Task: estimate the r2SCAN with semicore states result for a Ga atom (bonded to 4 O at 1.81 to 1.88 Å) in low-density a-InGaZnO4 (ρ = 5.24 g/cm³) (pristine structure from quench run 4) (remark: such values missed their lab check; a learned potential made the glass).
Answer: ⁷¹Ga quadrupole coupling C_Q (eQV_zz/h) 15.6 MHz

Q: What does scalar-relativistic ωB97M-V give for an isolated neutral Rb–Pd atom pair (state: lowest found, energy reference: free atoms) (remark: not checked against measurements)?
A: The interatomic potential at 1.3 Å is 48.18 eV, the interatomic potential at 1.4 Å is 30.63 eV, the interatomic potential at 1.5 Å is 19.27 eV, the interatomic potential at 1.6 Å is 11.90 eV, the interatomic potential at 1.8 Å is 4.136 eV and the interatomic potential at 2 Å is 1.037 eV.

Task: estimate the PBE0-D3(BJ)//ωB97X-D3(BJ) result for dissociative electron attachment to gas-phase CHF2CN yielding H⁻ and CF2CN (parent molecule: difluoroacetonitrile) (remark: not checked against measurements).
Answer: thermodynamic threshold energy at 0 K 3.24 eV

Task: estimate the B3LYP-D4/C-PCM result for the first-formed intermediate of the aqueous etch step in which H2O, with the help of NH3, breaks the Si-N bond of Si(NH2)3-NH2 (a cluster representing silicon nitride) (3 further explicit waters, etchant at 1 mol/L, associative path; at this point: adduct).
Answer: Si(central)–N(leaving) bond length 1.877 Å, Si–O bond distance (new bond) 1.841 Å and bond angle between the newly attached and departing groups 176 degrees

Q: What does r2SCAN meta-GGA give for O at the Σ19 (331)[1-10] symmetric tilt grain boundary in fcc Cu (solute coverage of 0.9 nm⁻²) (remark: this method missed its lab check)?
A: The segregation energy at the most favorable segregation site, referenced to the lowest-energy bulk Cu site (negative means segregation is favorable) is -1.04 eV.

Q: What does ωB97M-V without VV10//ωB97X-D3(BJ) give for gaseous GaH2(NH2) (name: amidodihydridogallium) (remark: not checked against measurements)?
A: The mean static electronic polarizability volume α′ is 6.11 Å^3.

Task: estimate the transition-state theory on HSE06-D3(BJ)//r2SCAN+rVV10 result for the etch step (*Si)2(*SiF)GeF + HF(g) → (*Si)2GeF2 + *SiHF (HF breaking the Ge-Si dimer bond; Ge in place of the reacting Si atom) on (2×1) Si(100) with F on every dimer atom, one each (A = 1.18 nm² per surface cell) (remark: r2SCAN+rVV10 missed its lab check on barriers).
Answer: log10(rate/s⁻¹) per free site, from the gas at 1 Torr and 25 °C -18.4, log10(rate/s⁻¹) per free site, from the gas at 1 Torr and 250 °C -9.2, log10(rate/s⁻¹) per free site, from the gas at 1 Torr and 600 °C -4.2, log10 k_ads→TS (s⁻¹) at 25 °C, adsorbed state as reactant -13.5, log10 k_ads→TS (s⁻¹) at 250 °C, adsorbed state as reactant -2.1 and log10 k_ads→TS (s⁻¹) at 600 °C, adsorbed state as reactant 3.9

Q: What does RPBE on r2SCAN+rVV10 geometries give for Cs adatom on free-standing graphene with a H-passivated six-atom pore (one ring missing), one H on each of the 6 rim atoms (remark: not checked against measurements)?
A: The ΔE‡ for passage through the sheet, relative to the landing site is 3.21 eV.

Q: What does HSE06 hybrid DFT give for an O vacancy with added 2 H near the interface of amorphous Al2O3 on amorphous InGa3Zn2O8 (0.7 Å into the amorphous Al2O3 from interface 1) (remark: one site in one model; a lower structure may be missing; the passivant doesn't stay bonded at the defect; includes a wider rearrangement of the stack; an unsure charge correction; not checked against measurements)?
A: The Eb relative to 2 free H atoms (positive if bound), EF at the VBM of a-InGa3Zn2O8 is 11.22 eV, the E_bind(2 H) referenced to free atoms, positive for binding, at EF = midgap of a-InGa3Zn2O8 is 8.36 eV and the binding energy against dissociation into 2 free H atoms (positive = bound), at EF = EC of amorphous InGa3Zn2O8 is 5.50 eV.

Task: estimate the LC-ωPBE-D3(BJ)/SMD//B3LYP-D4 with no outer waters and a literature proton hydration energy result for the reaction [Ru(C2O4)(H2O)4]⁺(aq) ⇌ [Ru(C2O4)(OH)(H2O)3](aq) + H⁺(aq) (ligand, in any protonation state: oxalate) (remark: the same calculation in ωB97M-V/SMD missed its lab check; the method's mean absolute error on like measurements is 4.1 log units).
Answer: pK_a at 25 °C 1.2

Task: estimate the scalar-relativistic ωB97M-V result for an isolated neutral O–Mn atom pair (spin treatment: unrestricted, state: lowest found) (remark: unlike r2SCAN's).
Answer: 2M_S at R = 0.4 Å 1

Q: What does DFT (PBEsol) give for polar orthorhombic (Pca21) HfO2 with Y on 6.25% of the cation sites and F on 3.12% of the anion sites (0 GPa, one Hf30Y2O62F2 quasirandom supercell, spatially uniform +P to −P switching, tetragonal pathway) (remark: the same calculation in r2SCAN+rVV10 missed its lab check; the tetragonal structure is distorted; real films switch at far lower fields)?
A: The intrinsic switching field from the maximum slope of the energy path, forward is 17.6 MV/cm and the homogeneous-switching coercive field from the path's steepest slope, backward is 15.9 MV/cm.

Q: What does RPBE//r2SCAN+rVV10 give for the etch step *Mg + *OH + HCl(g) → *Mg-Cl + H2O(g) (HCl turning OH into H2O; once the site has reacted with 1 HCl) on clean (100) facet of MgO (1.41 nm² slab model) (remark: not checked against measurements)?
A: The E(TS) − E(adsorbed reactants) is 0.96 eV, the transition-state energy minus the sum of the isolated reactant energies is 0.65 eV and the overall reaction barrier, taken as the greatest climb from any state to a later one on the energy profile including desorption is 0.96 eV.

Q: What does r2SCAN+rVV10 give for Gd-substituted AlN in the zinc blende structure, with a Gd cation site fraction of 25% (zero external stress, random alloy modelled by one Al36Gd12N48 SQS)?
A: The cell volume divided by the number of cation sites is 24.26 Å^3.

Q: What does ωB97M-V/SMD//B3LYP-D4 with no outer waters give for aqueous [AsO2(HO2)(OH)]⁻ (tetrahedral, singlet, ligand bound by 1 O, protonated at O; ligand, in any protonation state: peroxide)?
A: The IAO partial charge of As is 2.11 e, the partial charge of the coordinated HO2 group in the intrinsic atomic orbital basis is -0.51 e, the average IAO charge per oxo ligand is -1.08 e, the q_IAO(OH ligand) is -0.44 e and the partial charge on the most positive H atom from intrinsic atomic orbital analysis is 0.426 e.

Task: estimate the r2SCAN+rVV10 result for one CO2 molecule in ordinary-density a-SiO2 constructed with a bond-switching algorithm (at the migration bottleneck of one glass model, inside a ring with 8 Si and 8 O members, centred 2.11 Å from the nearest atom before gas insertion, tightest contact 2.44 Å from guest C to host O) (remark: the glass is a bond-switching model).
Answer: hopping distance for the barrier crossing 7.0 Å, maximum displacement of any glass atom between the initial and final states of the hop 0.1 Å, barrier height of that single hop above the higher of its two minima, at coarser numerical settings 1.11 eV and single-hop migration barrier from the deeper site (coarser settings) 1.20 eV